monoclinic ScOF (P2₁/c, monoclinic), (001) plane strained biaxially by +2%, remaining dimensions unchanged
functional: r²SCAN
mean in-plane stress σ∥ (positive = tensile): 6.861 GPa

In2AlBN4 (Pm)
functional: r²SCAN
hole eff. mass (directional harmonic avg.): 0.401 m0

ZrSeTe (I2₁2₁2₁, orthorhombic)
functional: evGW0@r²SCAN
calculated energy band gap: 2.31 eV

half-Heusler PbPtZr
functional: HSE06
formation enthalpy: -0.96 eV per atom

LaYScAlO6 (R3), +0.8% biaxial strain in the (0001) plane
functional: MACE-MPA-0+D3(BJ) (machine-learned potential)
elastic strain energy: 1.873 meV atom⁻¹
mean in-plane stress σ∥ (positive = tensile): 3.155 GPa

WCrN₂ (R3m, rhombohedral), ↑↑ spin arrangement
functional: PBEsol
volume per atom: 9.2 Å^3/atom

Ga₂Zr₃ (P4/mbm, tetragonal)
functional: MACE-MPA-0 (machine-learned potential)
formation enthalpy: -0.55 eV per atom

ZrPbSc₂O₆ (R3, rhombohedral)
functional: SevenNet-l3i5+D3(BJ) (machine-learned potential)
formation enthalpy: -3.01 eV per atom